| Formula | Space group | Case | Functional | Remark | Result |
|---|---|---|---|---|---|
| Pd2LaMg | R-3m | neutral point defect V_La, 64-atom cell | N12 | - | DOS within ~0.4 eV of EF 0.533 states/eV per atom |
| SnNbK2O6 | Fm-3m | neutral point defect Nb_Sn, 40-atom cell | r2SCAN | - | DOS within ~0.4 eV of EF 0.416 states/eV per atom |
| Ga8RuZr2 | P4/mmm | - | SCAN+rVV10 | - | DOS within ~0.4 eV of EF 0.352 states/eV per atom |
| SrCoAsO6 | P312 | - | PET-OMat-S+D3(BJ) (machine-learned potential) | without LO-TO splitting | maximum zone-center phonon frequency (no LO-TO splitting) 677 cm-1 |
| ordered Zr0.5Ti0.5AsTe(100) slab | Imm2 | 5.4 Å film | r2SCAN | - | E_vac − EF 4.12 eV |
| BiYBa(100) slab | I4/mmm | 9.8 Å film | optB88-vdW | - | E_vac − EF 2.15 eV |
| Ag2RhF8(100) slab | C2/m | 9.6 Å film | PBEsol | - | surface energy γ 0.21 J m⁻² |
| ordered Ta0.875Nb0.125 | I4/mmm | - | vdW-DF2 | - | DOS within ~0.2 eV of EF 1.392 states/eV per atom |
| Ge7S3Se4 | Cm | neutral point defect H_i, 42-atom cell, from the pure elements | r2SCAN | doubtful: it includes the strain energy of another functional's geometry | formation enthalpy 1.69 eV |
| BiZn4Sr4As3F4 | I4mm | - | r2SCAN+D3(BJ) | doubtful: it includes the strain energy of another functional's geometry | E_f -2.06 eV per atom |
| RuY3O7 | C2221 | - | r2SCAN+D3(BJ)-ATM | not the ground state | maximum local spin moment 1.783 μB |
| Ti2TaSr3O9 | P-3m1 | neutral point defect V_Sr (site 2 of 2), 30-atom cell, from the pure elements | LDA | doubtful: it includes the strain energy of another functional's geometry | formation enthalpy 4.59 eV |
| Ni2IrSb6(10-11) slab | P-31m | 11.3 Å film | PBEsol | - | surface energy γ 0.98 J m⁻² |
| IrTi4Zr(100) slab | C2/m | 16.1 Å film | rev-vdW-DF2 | - | E_vac − EF 3.45 eV |
| BiO2 | C2/c | (001) surface, 6.6 Å film | r2SCAN+D3(BJ) | - | surface energy γ 1.14 J m⁻² |
| InPd2RhSc4 | R-3m | point defect Zn_Pd, 1 in 8 | HSE06 | - | DOS within ~0.4 eV of EF 0.450 states/eV per atom |